Calculated properties

Within harmonic transition-state theory on optB88-vdW//rev-vdW-DF2, AlH$_{2}$(N(CH$_{3}$)$_{3}$)* → AlH$_{2}$* + N(CH$_{3}$)$_{3}$* on the Ir(111) surface (remark: the same calculation in rev-vdW-DF2 missed its lab check on barriers) is found to have a log10 of the forward rate constant in s⁻¹ at 200 °C of -1.3, a log10 of the forward rate constant in s⁻¹ at 300 °C of 1.3 and a log10 of the forward rate constant in s⁻¹ at 400 °C of 3.1. the elementary step CFO* + * → CF* + O* on Ru(0001) was studied in harmonic transition-state theory on rev-vdW-DF2 (remark: this method missed its lab check on barriers), where its log10 of the forward rate constant in s⁻¹ at 200 °C equals 0.9, its log10 of the forward rate constant in s⁻¹ at 300 °C equals 2.9, its log10 of the forward rate constant in s⁻¹ at 400 °C equals 4.4 and its log10(k$_{rev}$/s⁻¹) at 300 °C, per site at unit coverages equals -5.2. the reaction CH2CHCHCH2O* → CH2CHCHCHO* + H* on Rh(111) was studied in harmonic transition-state theory on rev-vdW-DF2 (remark: this method missed its lab check on barriers), where its log10 of the forward rate constant in s⁻¹ at 200 °C equals 12.1, its log10 of the forward rate constant in s⁻¹ at 300 °C equals 12.3, its log10 of the forward rate constant in s⁻¹ at 400 °C equals 12.5 and its log10(k$_{rev}$/s⁻¹) at 300 °C, per site at unit coverages equals 6.0. the elementary step C$_{2}$H$_{4}$* → 2CH$_{2}$* on the Mo(321) surface was studied in harmonic transition-state theory on rev-vdW-DF2 (remark: this method missed its lab check on barriers), where its log10 of the forward rate constant in s⁻¹ at 200 °C equals 5.7, its log10 of the forward rate constant in s⁻¹ at 300 °C equals 7.1, its log10 of the forward rate constant in s⁻¹ at 400 °C equals 8.2, its log10(k$_{rev}$/s⁻¹) at 300 °C, per site at unit coverages equals 5.8 and its log10 of the reactive sticking probability at 300 °C equals 0.0. the reaction CoH* + H* → Co* + H2* on Co/Si-terminated CoSi(100) was studied in harmonic transition-state theory on r²SCAN+rVV10//rev-vdW-DF2 (remark: the same calculation in rev-vdW-DF2 missed its lab check on barriers; the energy of spin polarization is rev-vdW-DF2's; no saddle was found on the path; the slab's lower magnetic state isn't used), where its log10(k$_{f}$/s⁻¹) at 200 °C, per site at unit coverages equals 9.1, its log10(k$_{f}$/s⁻¹) at 300 °C, per site at unit coverages equals 10.0, its log10(k$_{f}$/s⁻¹) at 400 °C, per site at unit coverages equals 10.7 and its log10(k$_{rev}$/s⁻¹) at 300 °C, per site at unit coverages equals 12.1. the reaction SiClI2* → SiClI* + I* on Si/Ti-terminated C54-TiSi2(131) (axes a < b < c) was studied in harmonic transition-state theory on rev-vdW-DF2 (remark: this method missed its lab check on barriers), where its log10 of the forward rate constant in s⁻¹ at 200 °C equals 12.1, its log10 of the forward rate constant in s⁻¹ at 300 °C equals 12.2, its log10 of the forward rate constant in s⁻¹ at 400 °C equals 12.2 and its log10(k$_{rev}$/s⁻¹) at 300 °C, per site at unit coverages equals 2.9. Within harmonic transition-state theory on r²SCAN+rVV10//rev-vdW-DF2, the elementary step AlI$_{3}$* + * → AlI$_{2}$* + I* on Cu(111) (remark: the same calculation in rev-vdW-DF2 missed its lab check on barriers; it probably has a faster way to split) is found to have a log10 of the forward rate constant in s⁻¹ at 200 °C of 11.5, a log10 of the forward rate constant in s⁻¹ at 300 °C of 11.7, a log10 of the forward rate constant in s⁻¹ at 400 °C of 11.8, a log10(k$_{rev}$/s⁻¹) at 300 °C, per site at unit coverages of 11.6 and a log10 of the reactive sticking probability at 300 °C of 0.0.